an O vacancy near the interface of SiO2 on GaN(1-100), 0.7 Å into the amorphous SiO2 from interface 1, total charge 0, reaction: the O vacancy + H2 → 2 H on its cations
functional: DFT (r2SCAN)
remark: one path at one site in one model; an end point may not be fully relaxed; the path dips below its end; the end differs between HSE06 and r2SCAN; not checked against measurements
energy of reaction (final minus initial state): 0.98 eV

an As dangling bond (backed by two Ga and one In) near the interface of Al2O3 on In0.5Ga0.5As(110), 1.1 Å into the In0.5Ga0.5As from interface 2, the lower (110) face of In0.5Ga0.5As against Al2O3, total charge 0, reaction: As-H + H2O → As-OH + H2
functional: DFT (r2SCAN)
remark: one path at one site in one model; an end point may not be fully relaxed; the path dips below its start; not checked against measurements
energy of reaction (final minus initial state): 0.86 eV

an O vacancy near the interface of amorphous SiO2 on β-Ga2O3(-201), 0.4 Å into the amorphous SiO2 from interface 1, total charge +2, reaction: H in the O vacancy + H on a nearby anion → the vacancy + H2
functional: HISS
remark: one path at one site in one model; an end point may not be fully relaxed; the reactants have a lower arrangement; the products have a lower arrangement; not checked against measurements
energy of reaction (final minus initial state): -0.67 eV

V_O near the Al₂SiO₅/GaN(0001) interface, 2.4 Å into the amorphous Al2SiO5 from interface 1, the Ga face, (0001), of GaN against Al2SiO5, total charge +1, reaction: among the atoms of Si-H-Si, a step that breaks O-Al, O-Si, O-Al and Si-H and forms O-H, Al-O and Si-Si
functional: DFT (r2SCAN)
remark: one path at one site in one model; the products have a lower arrangement; not checked against measurements
energy of reaction (final minus initial state): 0.99 eV

a regular Si-N bond near the interface of Si3N4 on Si(001), 0.5 Å into the Si from interface 1, total charge 0, reaction: among the atoms of Si-N + HF, a step that breaks F-H and forms Si-F and N-H
functional: hybrid DFT (HSE06)
remark: one path at one site in one model; not checked against measurements
energy of reaction (final minus initial state): -0.12 eV

near-interface Hf-O bond (regular, non-defective) in the HfO₂/Ge(001) stack, 1.8 Å into the amorphous HfO2 from interface 1, the upper (001) face of Ge against HfO2, total charge 0, reaction: among the atoms of Hf-O + HF, a step that breaks O-Hf, O-Hf, O-Hf, O-Hf, Hf-O and O-H and forms O-Hf and O-H
functional: RPBE
remark: one path at one site in one model; not checked against measurements
energy of reaction (final minus initial state): -0.39 eV

Si₂Ge≡Ge• centre near the SiO₂/relaxed Si₀.₅Ge₀.₅(001) interface, 0.5 Å into the Si0.5Ge0.5 from interface 2, total charge 0, reaction: Ge• + HCl → Ge-Cl + H
functional: r2SCAN+rVV10
remark: one path at one site in one model; the released atom ends up bonded, not free; not checked against measurements
energy of reaction (final minus initial state): -0.70 eV

an O vacancy near the interface of monoclinic HfO2(001) on amorphous SiO2, 2.2 Å into the amorphous SiO2 from interface 1, total charge 0, reaction: among the atoms of Si-Si + NH3, a step that breaks Si-Si and N-H and forms Hf-O, Hf-N, Hf-O, Si-O and Si-H
functional: r2SCAN+rVV10
remark: one path at one site in one model; not checked against measurements
energy of reaction (final minus initial state): -2.31 eV

an N vacancy near the interface of SiO2 on the polar faces of Al0.25Ga0.75N, 3.9 Å into the Al0.25Ga0.75N from interface 1, the metal face, (0001), of Al0.25Ga0.75N against SiO2, total charge +1, reaction: the N vacancy + H2 → 2 H on its cations
functional: hybrid DFT (HSE06)
remark: one path at one site in one model; the H2 is bound to the site; an end point may not be fully relaxed; the path dips below its end; not checked against measurements
energy of reaction (final minus initial state): -1.63 eV

As dangling-bond defect (two Ga back bonds) in the near-interface region of the Al₂O₃/GaAs(001) stack with As-terminated GaAs, 0.7 Å into the GaAs from interface 1, the upper As-terminated (001) face of GaAs against Al2O3, total charge -1, reaction: As-H + H in a bond of the channel → bare As + H2
functional: hybrid DFT (HSE06)
remark: one path at one site in one model; the bonds that change differ from those named; the H2 is bound to the site; an end point may not be fully relaxed; the path dips below its end; not checked against measurements
energy of reaction (final minus initial state): 1.06 eV

near-interface trivalent silicon (two Si back bonds, one O back bond), Al₂O₃ on Si(001), 0.6 Å into the Si from interface 2, the lower (001) face of Si against Al2O3, total charge 0, reaction: Si• + HCl → Si-Cl + H
functional: r2SCAN+rVV10
remark: one path at one site in one model; the released atom ends up bonded, not free; an end point may not be fully relaxed; the path dips below its start; the path dips below its end; not checked against measurements
energy of reaction (final minus initial state): -1.18 eV

SiO2 on Si0.75Ge0.25(110) strained to Si, Si dangling bond (backed by three Si, a centre of the Pb family) near the interface, 0.7 Å into the Si0.75Ge0.25 from interface 2, total charge 0, reaction: Si-H + H2O → Si-OH + H2
functional: hybrid DFT (HSE06)
remark: one path at one site in one model; the bonds that change differ from those named; the reactants have a lower arrangement; the products have a lower arrangement; not checked against measurements
energy of reaction (final minus initial state): 0.25 eV

near-interface trivalent silicon (two Si back bonds, one O back bond), HfO₂ on Si(001), 0.6 Å into the Si from interface 2, the lower (001) face of Si against HfO2, total charge 0, reaction: among the atoms of Si-F + H2O, a step that breaks Si-F, Hf-O, O-Hf, Hf-O and O-H and forms Si-O, O-Hf, O-H, Hf-F and Hf-O
functional: hybrid DFT (HSE06)
remark: one path at one site in one model; an end point may not be fully relaxed; the path dips below its end; the products have a lower arrangement; not checked against measurements
energy of reaction (final minus initial state): 1.34 eV

a C dangling bond (backed by three Si) near the interface of SiO2 on the polar faces of 4H-SiC, 0.8 Å into the 4H-SiC from interface 2, the C face, (000-1), of 4H-SiC against SiO2, total charge 0, reaction: C-H + H2O → C-OH + H2
functional: HISS
remark: one path at one site in one model; not checked against measurements
energy of reaction (final minus initial state): 2.47 eV

non-defective Si–O bond near the interface of HfO₂/SiO₂ on strained Si₀.₇₅Ge₀.₂₅(001) (lattice-matched to Si), 1.7 Å into the amorphous SiO2 from interface 1, the upper (001) face of Si0.75Ge0.25 against SiO2, total charge 0, reaction: among the atoms of Si-O + H2, a step that breaks Hf-H and H-H and forms O-H and Si-H
functional: RPBE
remark: one path at one site in one model; not checked against measurements
energy of reaction (final minus initial state): 2.01 eV

near-interface Si dangling bond with three O back-bonds at SiO₂/Si(110), 4.3 Å into the amorphous SiO2 from interface 2, total charge 0, reaction: Si• + H2O → Si-OH + H
functional: RPBE
remark: one path at one site in one model; an end point may not be fully relaxed; the path dips below its end; not checked against measurements
energy of reaction (final minus initial state): -0.24 eV

near-interface trivalent germanium (two Ge back bonds, one O back bond), GeO₂ on Ge(001), 0.9 Å into the Ge from interface 1, total charge 0, reaction: Ge-H + NH3 → Ge-NH2 + H2
functional: DFT (r2SCAN)
remark: one path at one site in one model; the bonds that change differ from those named; an end point may not be fully relaxed; may include a change elsewhere in the stack; the path dips below its start; not checked against measurements
energy of reaction (final minus initial state): -0.54 eV